Calculated properties

amorphous In-Ga-Zn oxide (In:Ga:Zn = 1:1:4), O atom (bonded to 4 Zn at 1.92 to 1.99 Å), defect-free, quenched sample 2 by r2SCAN (remark: such values missed their lab check; a learned potential made the glass) => ¹⁷O C_Q -0.56 MHz, quadrupolar asymmetry 0.42
first transition state in the aqueous oxidation of the Si-H bond of SiH2(SiH3)-H (a cluster model of silicon) by HO2⁻, 3 further explicit waters, etchant at 1 mol/L, multistep oxidation; at this point: Si-O forms by B3LYP-D4/C-PCM => Si–H(leaving group) distance 1.489 Å, unsigned wavenumber of the imaginary mode 65 cm⁻¹, length of the partially formed Si-O bond 2.254 Å, attack angle relative to the bond to the leaving group 76 deg
non-crystalline SiO2 with 4.1 surface OH groups per square nanometer, bis(ethylcyclopentadienyl)ruthenium adsorbed on a full inhibitor layer of butyl(dimethylamino)dimethylsilane (bound by SiMe2(nBu)(NMe2) + H* → SiC6H15* + C2H7N; 2.1 per nm²), cell footprint 1.45 nm² by optB88-vdW//r2SCAN+rVV10 (remark: not checked against measurements; one patch of a glass that a learned potential made; the slab has a lower form) => adsorption energy for molecular (undissociated) adsorption, negative if favourable -0.98 eV
amorphous multicomponent oxide with In, Ga and Zn cations in a mole ratio of 2:2:1, Zn atom (bonded to 4 O at 1.95 to 2.02 Å), undefected host, quenched structure no. 7 by LAK on r2SCAN geometries (remark: such values missed their lab check; a learned potential made the glass) => ⁶⁷Zn quadrupolar coupling constant C_Q -11.4 MHz
(0001) surface of ruthenium carrying 6.0 Cl per nm² on the terrace, etch step *RuO2 + *Cl → RuO2Cl(g) (the Ru is an adatom, and takes Cl from the terrace), simulation cell with a 1.01 nm² cross-section parallel to the surface by rev-vdW-DF2//r2SCAN+rVV10 (remark: not checked against measurements; no saddle was found; the open-shell product is less sure) => forward activation energy, relative to the initial state (IS) 3.89 eV, highest overall barrier between any state and a later state, with the desorption step counted 3.89 eV
gas-phase DEA reaction ReCl3 + e⁻ → ReCl2 + Cl⁻ by ωB97M-V//ωB97X-D3(BJ) (remark: not checked against measurements) => thermochemical threshold Eth(0 K) -0.26 eV
elementary step CH3NH2* + * → CH3NH* + H* on Co(0001) by rev-vdW-DF2 (remark: this method missed its lab check) => reaction barrier measured from the adsorbed reactant 1.12 eV, apparent activation barrier, referenced to the gas-phase reactant 0.05 eV
beta1-AlCu3 by RPBE (remark: not checked against measurements; the lattice has imaginary phonons at 295 K in one or more functionals) => areal ballistic conductance for transport normal to the (001) plane 1.01 ×10¹⁵ S/m², areal ballistic conductance for transport normal to the (110) plane 0.991 ×10¹⁵ S/m², areal ballistic conductance for transport normal to the (111) plane 1.05 ×10¹⁵ S/m², orientation-averaged ballistic conductance per unit area 1.02 ×10¹⁵ S/m²
gas-phase dissociation GaCl(OMe)⁺ → GaCl⁺ + OCH3 by ωB97M-V//ωB97X-D3(BJ) (remark: not checked against measurements) => dissociation energy at 0 K 3.49 eV
wurtzite GaN with 8.33% Mg and 4.17% Ta on the cation sublattice, σ = 0, single SQS configuration, Ga42Mg4Ta2N48 by PBEsol (remark: not checked against measurements) => piezoelectrically stiffened longitudinal sound velocity along the c axis 7.52 km/s
WSi2 in I4/mmm, B migration by the interstitial mechanism, in the slowest direction, within the (001) plane by r2SCAN + harmonic transition-state theory (remark: not checked against measurements; most of the impurity would be trapped at vacancies, so a measured diffusivity would be lower) => log₁₀[D(100 °C)/(m² s⁻¹)] -38.8, log₁₀[D(400 °C)/(m² s⁻¹)] -24.3, log₁₀[D(800 °C)/(m² s⁻¹)] -17.5, effective activation energy of diffusivity, −kB d(ln D)/d(1/T), at 400 °C 2.42 eV, common logarithm of the diffusion frequency factor D₀ in m²/s at 400 °C -6.2
the reaction TaCp(CO)4(g) + 2 SiCl4(g) + 13/2 H2(g) → TaSi2(s) + 5/2 C2H4(g) + 4 CO(g) + 8 HCl(g) by ωB97M(2) with measured sublimation enthalpies and rev-vdW-DF2's formation energy of the solid (remark: the same calculation in ωB97M-V missed its lab check) => reaction enthalpy ΔH at T = 298 K 7.45 eV